Computed values

formula & symmetry & system & method & remark & formation energy per atom [eV atom⁻¹] \\
\hline
Sc$_2$TaNbGe$_2$ & No. 115 & - & MACE-MPA-0 (machine-learned potential) & - & -0.62 \\
Cs$_2$VF$_4$ & No. 139 & - & vdW-DF-C09 & not the ground state; doubtful: it includes the strain energy of another functional's geometry & -2.91 \\
ordered Ta$_{0.25}$Nb$_{0.75}$Ru & No. 123 & - & DFT-PBEsol & - & -0.22 \\
Y$_2$Rh$_2$Zn & No. 71 & - & DFT-HSE06 & doubtful: it includes the strain energy of another functional's geometry & -0.94 \\
Zn$_2$OS & No. 122 & - & rMS-RPBEl & doubtful: it includes the strain energy of another functional's geometry & -0.91 \\
In$_2$Ga$_4$Te$_5$Se & No. 8 & 2D sheet, 1-layer & DFT (LDA) & doubtful: it includes the strain energy of another functional's geometry & -0.27 \\
GaSn$_2$Bi & No. 122 & - & OFR2 & doubtful: it includes the strain energy of another functional's geometry & 0.05 \\
Zr$_6$ZnBi$_2$ & No. 189 & - & DFT-r2SCAN & - & -0.42 \\